MnSb2F12 [P-1] / r2SCAN+U+rVV10 / exfoliation energy normalised by in-plane area 14.3 meV/Å² / E_exf per atom 21 meV atom⁻¹ / ionisation energy I of the free-standing layer 9.30 eV
NbBSe [R-3m] / r2SCAN+rVV10 / exfoliation energy normalised by in-plane area 25.6 meV/Å² / E_exf per atom 39 meV atom⁻¹ / single-layer electronic density of states at the Fermi energy 0.21 per eV per atom / monolayer work function 5.16 eV / vertical distance between the top and bottom atoms of a layer 6.69 angstrom
MnSnF4 [C2] / r2SCAN+U+rVV10 / exfoliation energy normalised by in-plane area 27.5 meV/Å² / E_exf per atom 66 meV atom⁻¹ / exfoliation energy without layer relaxation 39.2 meV/Å²
Tl2GeTeO6 [R3] / r2SCAN+rVV10 / exfoliation energy normalised by in-plane area 16.2 meV/Å² / E_exf per atom 36 meV atom⁻¹ / ionisation energy I of the free-standing layer 5.97 eV